DFT results

- SiO₂ glass of ordinary density modelled by the bond-switching method, one triplet O2 molecule, bottleneck of the migration path in one cell (ring of 10 Si, 10 O), centred 2.62 Å from the nearest unperturbed host atom, with a shortest contact of 2.64 Å between O and O: r2SCAN+rVV10 (remark: this method missed its lab check on average over such films; the glass is a bond-switching model; the search can miss sites where the gas takes an electron or reacts) Ea for permeation (highest transition state on the easiest route through the glass vs. the free gas) 0.10 eV, migration energy Em (deepest site to the peak of the lowest-barrier path across the glass) 0.41 eV, zero-point energy (ZPE) correction to the energy barrier for permeation 0.04 eV